First-principles data

reaction Rh(hfac)(CO)2* → Rh(hfac)(CO)* + CO* on Rh(111) precovered with 0.6 hfac per nm², 1.57 nm² cell, hfac: hexafluoroacetylacetonate by rev-vdW-DF2 (remark: this method missed its lab check on clean surfaces' barriers) => activation barrier relative to the adsorbed reactant 0.43 eV, TS energy vs. gas-phase reactant -2.81 eV, ΔΔE_TS (covered − clean, each vs. gas phase) 0.17 eV
reaction Si2H6* → 2 SiH3* on Co/Si-terminated CoSi(100) precovered with 2.6 acac per nm², 1.56 nm² cell, acac: acetylacetonate by optB88-vdW//rev-vdW-DF2 (remark: the same calculation in rev-vdW-DF2 missed its lab check on clean surfaces' barriers; the surface itself rearranges; the layer rearranges into a higher form than its reference, and a lower one may exist; it may split as it lands; the barrier may be too high, as the path starts above the reactants' lowest state) => activation barrier relative to the adsorbed reactant 1.17 eV
reaction Al(CH3CH(CH2)CH3)2I* → Al(CH3CH(CH2)CH3)I* + CH3CH(CH2)CH3* on Al/Cu-terminated θ-CuAl2(101) by r2SCAN+rVV10//rev-vdW-DF2 (remark: the same calculation in rev-vdW-DF2 missed its lab check) => activation barrier relative to the adsorbed reactant 0.19 eV, TS energy vs. gas-phase reactant -1.51 eV
reaction Co(CH3CH(CH2)NC(CH3)NCH(CH3)CH3)(iPr-amd)* → Co(iPr-amd)* + CH3CH(CH2)NC(CH3)NCH(CH3)CH3* on Co(0001), iPr-amd: N,N'-diisopropylacetamidinate by optB88-vdW//rev-vdW-DF2 (remark: the same calculation in rev-vdW-DF2 missed its lab check; the barrier may be far too high, as the path may not begin at the reactant's lowest pose) => activation barrier relative to the adsorbed reactant 0.51 eV
elementary step AlH3Cl* → AlH3* + Cl* on the Al/Cu-terminated η2-CuAl(001) surface, with cell axes ordered b < c < a by RPBE//rev-vdW-DF2 (remark: an earlier saddle may be higher) => activation barrier relative to the adsorbed reactant 0.46 eV
surface reaction N2O(ad) → NO(ad) + N(ad) on ethylbenzene-modified Mo(110) (1.7 molecules nm⁻²), 1.75 nm² cell, PhEt: ethylbenzene by optB88-vdW//rev-vdW-DF2 (remark: the same calculation in rev-vdW-DF2 missed its lab check on clean surfaces' barriers; it may split as it lands; the search may have missed a lower arrangement of the layer) => activation barrier relative to the adsorbed reactant 0.49 eV
the reaction SiH3CH3* → SiH2CH3* + H* on Si-terminated Mo3Si(110) precovered with 8.9 Cl per nm², 1.35 nm² cell by RPBE//rev-vdW-DF2 (remark: the layer rearranges into a higher form than its reference, and a lower one may exist; only an estimate, as no saddle converged) => activation barrier relative to the adsorbed reactant 2.01 eV, reverse E_a relative to isolated adsorbed products 0.39 eV, TS energy vs. gas-phase reactant 2.07 eV
the reaction SiBr3I* → SiBr2I* + Br* on Si-terminated Mo5Si3(110) by RPBE//rev-vdW-DF2 (remark: DFT didn't follow the whole path; the reactant is unbound in this method, so this means little) => activation barrier relative to the adsorbed reactant 0.19 eV
cleavage of Co(CH2CHCH2)(CO)3* into Co(CH2CHCH)(CO)3* + H* on a CoSi2(111) slab terminated by Si and pre-covered by 5.4 CH3 per nm², 1.49 nm² cell by r2SCAN+rVV10//rev-vdW-DF2 (remark: the same calculation in rev-vdW-DF2 missed its lab check on clean surfaces' barriers; the surface itself rearranges) => activation barrier relative to the adsorbed reactant 1.36 eV
the reaction SiH3N(CH3)2* → N(CH3)2* + SiH3* on Ru/Si-terminated CsCl-type RuSi(110) precovered with 7.2 Cl per nm², 0.97 nm² cell by optB88-vdW//rev-vdW-DF2 (remark: the same calculation in rev-vdW-DF2 missed its lab check on clean surfaces' barriers; the surface itself rearranges; the layer rearranges into a higher form than its reference, and a lower one may exist; the barrier may be too high, as the path starts above the reactants' lowest state; only an estimate, as no saddle converged) => activation barrier relative to the adsorbed reactant 2.97 eV
CH3C(CH)NCHCH(ads) → CH3CCH(ads) + CHCHN(ads) on NiSi(010) (Ni–Si termination, axis order b < a < c) by RPBE//rev-vdW-DF2 => activation barrier relative to the adsorbed reactant 1.33 eV
the reaction AlH3(N(CH3)3)* → AlH3* + N(CH3)3* on Al-terminated RuAl(100) precovered with 7.4 CO per nm², 1.07 nm² cell by RPBE//rev-vdW-DF2 (remark: only an estimate, as no saddle converged) => activation barrier relative to the adsorbed reactant 0.88 eV, TS energy vs. gas-phase reactant -0.05 eV, ΔΔE_TS (covered − clean, each vs. gas phase) 0.62 eV